DFT results

PbTaNO2 [Imma]
functional: GGA-PBEsol
hole effective mass (harmonic mean over directions): 0.321 m_e

SnS2, ultrathin sheet, +1.2% biaxial strain in its plane
functional: r²SCAN
remark: without LO-TO splitting
top zone-centre optical mode: 353 cm-1

C10H5Cl2NO2 [P-1]
functional: mBJ
remark: doubtful
hole effective mass (harmonic mean over directions): 7.394 m_e

C8H12O4 [P-1], at 4 GPa
functional: TASK
remark: doubtful
hole effective mass (harmonic mean over directions): 2.070 m_e

SnAsS3 [C2/m]
functional: rev-vdW-DF2
volume per atom: 24.3 Å3/atom

NaLi2CrO4 [I-42m], at 2.5 GPa
functional: PBEsol+DMFT
max. long-lived d moment (PM state): 0.999 μ_B
highest instantaneous on-site magnetic moment of the d electrons: 1.804 μ_B
quasiparticle mass renormalization: 2.187

ordered Ba0.5Sr0.5Cd [R3m]
functional: SOGGA
electronic density of states near the Fermi level (within about 0.2 eV): 0.869 states/eV per atom
mean magnitude of the group velocity on the Fermi surface: 3.133 10⁵ m/s

C18H12F4 [P-1], +1% uniaxial strain along [010]
functional: non-SCC DFTB+LJ (tight binding)
remark: doubtful
CBM effective mass: 5.72 m_e

Zr4SnC2Sb [P-6m2], at 6 GPa
functional: GGA-PBEsol
volume per atom: 16.9 Å3/atom

ordered GaTe0.5S0.5 [P-3m1], +1.6% uniaxial strain along [1-100], other dimensions held
functional: HSE06+D3
theoretical direct band gap: 0.652 eV
elastic strain energy: 1.619 meV per atom
axial stress under uniaxial loading (tensile positive): 1.446 GPa

TiRuSi [P-62m]
functional: PBEsol+DMFT
max. long-lived d moment (PM state): 0.093 μ_B
highest instantaneous on-site magnetic moment of the d electrons: 1.578 μ_B
quasiparticle mass renormalization: 1.153

Ti2GeN [P63/mmc]
functional: HSE
theoretical energy gap: 0.00 eV

Mg2Sn5S5Se2 [R3m]
functional: PET-OMAD-S (machine-learned potential)
E_f: -0.70 eV per atom

PbTeWO6 [P3]
functional: GGA-PBEsol
remark: without LO-TO splitting
top zone-centre optical mode: 841 cm-1

TaNb2Se6H3 [Cc]
functional: rVV10
incompressibility: 53 GPa

CaCu5AlGa [Cmcm]
functional: PET-OMat-S (machine-learned potential)
remark: without LO-TO splitting
top zone-centre optical mode: 301 cm-1

Sr2Cu2O5 [Pbam], -2.4% uniaxial strain along [100]
functional: HSEsol
remark: doubtful
theoretical direct band gap: 0.692 eV

LaCoNb2O7Br [P4/mmm], +1.5% biaxial strain in the (001) plane, other dimensions held
functional: GGA-PBEsol
electronic density of states near the Fermi level (within about 0.4 eV): 0.348 states/eV per atom
spin polarisation near the Fermi level: -74.28 %
largest atomic spin magnetic moment: 2.442 μ_B
elastic strain energy: 5.595 meV per atom
mean in-plane normal stress in the tension-positive convention: 4.303 GPa

Pt5Ag [P-62m]
functional: SevenNet-l3i5 (machine-learned potential)
E_f: 0.03 eV per atom

MnCuZn6 [P4/mmm]
functional: GGA-PBEsol
total magnetic moment per atom: 0.38 μ_B/atom

ordered Rb0.8K0.2H [R-3m]
functional: SevenNet-0 (machine-learned potential)
volume per atom: 27.1 Å3/atom

B4SbAsP2 [Pm], +3% shear strain between [010] and [001]
functional: HSE
average nearest-neighbor distance: 2.001 Å
shortest center-to-vertex distance in the P coordination polyhedron: 1.917 Å
distance from P to its farthest first-shell neighbor: 2.022 Å

CuAl3As2Te2 [P-4m2]
functional: r²SCAN
Voigt–Reuss–Hill shear modulus: 33.67 GPa
aggregate Young's modulus Y (VRH): 86.33 GPa
elastic stiffness constant C11: 121.0 GPa
elastic stiffness constant C12: 27.99 GPa
elastic stiffness constant C13: 50.10 GPa

Lu2CS [R-3m]
functional: LAK
remark: doubtful: the gap is so narrow that the bands may be crossed or inverted
theoretical direct band gap: 0.576 eV